formula	space group	case	theory	remark	largest host-atom relaxation distance [Å]
silver gallium germanide (Ag14GaGe)	Amm2, No. 38	neutral N interstitial defect, 32 atoms/cell	r2SCAN	-	0.256
V3O7 (trivanadium heptoxide)	Pmmn, No. 59	neutral Li interstitial defect, 40 atoms/cell	rVV10	-	0.343
V12Al3Sn	Pmmm	neutral V vacancy (site 1 of 5), 32-atom cell	r2SCAN	-	0.156
RbScSe2O6	P63mc	neutral O vacancy (3-fold site), 40-atom cell	HSE06	-	0.290
4H-silicon carbide	-	neutral Co interstitial defect, 72 atoms/cell	r2SCAN	-	0.120
strontium ruthenium gallium nitride (Sr2RuGaN)	P4/mmm, No. 123	neutral Sr vacancy defect, 30 atoms/cell	r2SCAN	-	1.441
calcium tin selenide (Ca2SnSe4)	Cmmm, No. 65	neutral Sn self-interstitial, 28 atoms/cell	r2SCAN	-	0.148
BeZnTe2	P3m1	neutral Te interstitial, 36-atom cell	HSE06	-	1.328
MnB2TiO6	R-3, No. 148	neutral H interstitial defect, 40 atoms/cell	r2SCAN	-	0.251
CdZn5SeTe5	P3m1, No. 156	neutral O interstitial defect, 48 atoms/cell	r2SCAN	-	0.432
BaPbO3	Imma	neutral Cu interstitial, 30-atom cell	r2SCAN	-	0.885
Ti-W compound Ti3W	Cmcm, No. 63	neutral Ti vacancy defect (14-fold site), 32 atoms/cell	r2SCAN	-	0.286
LuF3	Pm-3m	neutral Cu interstitial, 32-atom cell	HSE06	-	0.050
Ta5BGe3	P63/mcm	neutral Ta vacancy (17-fold site), 36-atom cell	r2SCAN	-	0.291
In6N4PAs	P3m1, No. 156	neutral In vacancy defect (site 3 of 6), 36 atoms/cell	r2SCAN	-	0.572
hafnium titanium sulfide (Hf4TiS10)	P-3m1, No. 164	neutral S self-interstitial, 45 atoms/cell	r²SCAN+D3(BJ)	-	1.029
MgCo	Fd-3m	neutral Co interstitial, 24-atom cell	r2SCAN	-	0.164
Fe2P2O7 (ferrous pyrophosphate)	P21/c, No. 14	neutral Cu interstitial defect, 44 atoms/cell	r2SCAN	-	0.936
Nb4GaS8	F-43m	neutral O interstitial, 26-atom cell	PBEsol	-	0.705
Fe-Co-Pd-Ni compound Fe4CoPd2Ni	P4/mmm, No. 123	neutral H interstitial defect, 32 atoms/cell	PBEsol	-	0.045
zirconium tantalum nitride (Zr3TaN2)	Cmcm, No. 63	neutral O interstitial defect, 24 atoms/cell	r2SCAN	-	0.265
LiLaC2O6	C2/c	neutral O interstitial, 40-atom cell	r2SCAN	-	0.835
Zr-Ti-Zn compound Zr5TiZn4	P4/mmm, No. 123	neutral Ti vacancy defect, 40 atoms/cell	r2SCAN	-	0.203
Mg14CrGa	P-6m2	neutral Ga interstitial, 32-atom cell	PBEsol	-	0.690
SrMnTeO6	P312, No. 149	neutral Kr interstitial defect, 27 atoms/cell	HSE06	-	0.422
manganese gold germanide (MnAu14Ge)	Amm2, No. 38	neutral Mn self-interstitial, 32 atoms/cell	r2SCAN	-	2.147
erbium palladium sulfide (ErPd3S4)	Pm-3n, No. 223	neutral Pd self-interstitial, 32 atoms/cell	PBEsol	-	0.378
IrIn5	I4/mcm	neutral B interstitial, 24-atom cell	r2SCAN	-	0.220
niobium vanadium tungsten carbide (Nb2VWC3)	R3m, No. 160	neutral Nb self-interstitial, 28 atoms/cell	r2SCAN	doubtful: a label or description may not fit the structure that was computed	2.639
Ca-La-Sn compound Ca3LaSn12	P4/mmm, No. 123	neutral N interstitial defect, 32 atoms/cell	r2SCAN	-	0.217
Sr-Ag-Ga compound SrAg3Ga	I4mm, No. 107	neutral Ga self-interstitial, 25 atoms/cell	r2SCAN	-	2.472
SrZnSbF	P4/nmm, No. 129	neutral Zn self-interstitial, 32 atoms/cell	r2SCAN	-	0.613